First-principles data

| crystal | case | method | remark | result |
|---|---|---|---|---|
| intact N2 molecule in the interstitial space of amorphous In–Ga–Zn oxide (In/Ga/Zn = 2/2/1) | EF = E_CBM, with respect to N2(g), site bordering a void, geometry at charge 0: N2 molecule, both N atoms without metal bonds | HISS | a learned potential made the glass; not checked against measurements; without dispersion; one site in one model | energy of formation for charge state 0 1.30 eV |
| reaction of Sn(OH)3-NHSn(OH)3 (a model cluster for the oxidized tin nitride surface) with H2O2 in water that breaks the Sn–N bond without O–O cleavage | microsolvated by 3 extra waters, 1 mol/L etchant, metal binds the entering ligand first | r²SCAN-D4/SMD//B3LYP-D4 | this method missed its lab check; includes the metal's uptake of water; the metal may hold too few waters; forms with a further bridge, which can be much lower, were left out | reactant-complex free energy at 25 °C, referenced to the free reactants -116.5 kJ/mol; Gibbs energy of the first transition state relative to the separated reactants (Sn-O forms, Sn-O breaks and H transfer, 25 °C) -18.8 kJ/mol; Gibbs free energy change from the separated reactants to the bond-intact intermediate bearing a new non-water ligand on the metal center at 25 °C -106.7 kJ/mol; ΔG(isolated reactants → transition state 2) for cleavage of the Sn–N bond at 25 °C -50.0 kJ/mol; Gibbs free energy change from the separated reactants to the product complex at 25 °C -109.4 kJ/mol |
| the gas-phase dissociative electron attachment e⁻ + MoF4(NH2) → MoF4⁻ + NH2 | - | B2GP-PLYP-D3(BJ)//ωB97X-D3(BJ) | not checked against measurements | thermodynamic threshold (T = 0 K) 0.66 eV |
| the first transition state in the aqueous cleavage of the Sn-O bond of Sn(OH)3-OGa(OH)2(H2O) (a cluster model of an oxide of In, Ga, Zn or Sn, such as IGZO or ITO) by oxalic acid | 3 further explicit waters, etchant at 1 mol/L, a path on which the metal first binds the new group; at this point: Sn-O forms | B3LYP-D4/C-PCM | - | Sn–O_LG distance (LG: leaving group) 2.075 Å; modulus of the imaginary frequency ωi 60 cm⁻¹; length of the forming Sn–O bond 3.200 Å; angle between the incoming and leaving groups at the reaction center 72 ° |
| hydroxylated wurtzite ZnO(0001) surface with 5.6 OH per nm² in bridge sites | Br atom (bonded to 2 Zn of the surface; accepting an H bond from O) of reacted HBr (split into Br (on Zn) and H (on O)), at a coverage of 0.92/nm² | HSE06 ΔSCF on r²SCAN+rVV10 geometries | its lab check passed, but had no case like this; the slab has an unscreened polarization field; the slab's own field lowers the top's lines by roughly 0.2 eV against the substrate's; other products may be lower | Br 3d5/2 core-electron binding energy (CEBE) from the adsorbate-free substrate's vacuum level on a scale anchored to one measured line 72.30 eV |
| the reaction CH3CH2C(O)CCHCHCH* + O* → CH3CH2C(O)CCHCHC* + OH* on Co(0001) | - | optB88-vdW//rev-vdW-DF2 | not checked against measurements | surface reaction energy ΔE, each adsorbate in its own cell 0.21 eV |
| splitting of Si(OH)F2-H at the Si-H bond by F⁻ under aqueous conditions | 3 extra explicit H2O, [etchant] = 1 M, associative pathway | ωB97M-V/C-PCM//B3LYP-D4 | this method missed its lab check; no saddle was found, so a constrained structure stands in for it | ΔG‡(TS1) vs. separated reactants (Si–F formation, 25 °C) 21.8 kJ/mol |
| the reaction Ta((CH3)3CN)(N(CH3)2)2N* → Ta((CH3)3CN)(N(CH3)2)N* + N(CH3)2* on N-terminated ε-TaN(10-11) | - | rev-vdW-DF2 | this method puts whole depositions too far uphill | surface reaction energy ΔE, each adsorbate in its own cell -0.95 eV |
| N-doped Cu Σ5 (310)[001] symmetric tilt grain boundary (fcc) | area per solute atom of 0.81 nm² | DFT-r2SCAN | this method missed its lab check | energy change on moving the solute from an interstitial site in bulk Cu to the most stable segregation site -0.92 eV |
| amorphous Al2O3 with 7.2 OH per nm² | reaction O-H* + Ru(EtCp)(NC4H4) → O-Ru(NC4H4)* + EtCpH (Ru(EtCp)(NC4H4) = (ethylcyclopentadienyl)(pyrrolyl)ruthenium), 1.11 nm² cell, gas at 10 Pa | transition-state theory on rev-vdW-DF2//r²SCAN+rVV10 | this method missed its lab check on sticking probabilities; a lower path may exist; one patch of a glass that a learned potential made; the slab has a lower form; with estimated vibrations | log10 of the rate constant from the adsorbed state in s⁻¹ at 250 °C -11.2 |
| monoclinic P21/c ZrO2 co-doped with Y (6.25%) and Ta (6.25%) on the cation sublattice | -2% biaxial strain relative to the polar phase's (001) plane, lowest-energy orientation for this phase, one Zr28Y2Ta2O64 SQS cell | DFT-r2SCAN | not checked against measurements | average low-frequency dielectric constant at constant strain 19.4; out-of-plane static permittivity at fixed strain, long axis along the film normal and twofold axis in plane 16.3; mean high-frequency relative permittivity 4.87; smallest principal value of εr^S (static) 16.1; intermediate principal clamped static permittivity ε^S 20.8; largest principal low-frequency dielectric constant, clamped (fixed strain) 21.5 |
| Cl-covered Ti5Si3(0001) surface with Si/Ti termination (atomic Cl adlayer) | surface cell area 1.44 nm² | r²SCAN+rVV10//rev-vdW-DF2 | not checked against measurements; run without spin, with rev-vdW-DF2's change with spin added | average formation energy per adsorbate at a coverage of 4.2 nm⁻², relative to gas-phase Cl2 -3.10 eV; average formation energy per adsorbate at a coverage of 5.6 nm⁻², relative to gas-phase Cl2 -2.83 eV; average formation energy per adsorbate at a coverage of 6.9 nm⁻², relative to gas-phase Cl2 -2.64 eV; average formation energy per adsorbate at a coverage of 8.3 nm⁻², relative to gas-phase Cl2 -2.47 eV |